Computed values

| Crystal | Space group | Method | Remark | Hole mass (harmonic mean over directions) [m_e] |
|---|---|---|---|---|
| Sr$_{2}$ScNbO$_{6}$ | I4/m | r2SCAN | doubtful | 2.085 |